DFT results

Q: What does RPBE//r2SCAN+rVV10 give for the ligand transfer O* + PF5 → O-PF4* + F*, which hands F to a top Si atom (originally bonded to 4 O) on amorphous SiO₂ at a free-OH density of 1.4 nm⁻² (1.45 nm² supercell) (remark: not checked against measurements; one patch of a glass that a learned potential made; the site is in a strained three-membered ring; the surface is metastable, as it has a lower form)?
A: The adsorption energy before reaction (negative if bound) is 0.31 eV.

Task: estimate the r2SCAN+rVV10 result for the reaction Si-H* + SiMe3(NHSiMe3) → Si-NHSiMe3* + SiHMe3 (ligand's swap with surface hydrogen) on H/Si(100)-(2×1) with one H at each end of every dimer (cell area 1.18 nm²) (remark: not checked against measurements).
Answer: adsorption energy before reaction (negative if bound) -0.50 eV, reaction energy (from the separated reactants to the separated products) -0.02 eV, reaction energy (from the separated reactants to the adsorbed products, before desorption) -0.40 eV and desorption energy of the gaseous product 0.38 eV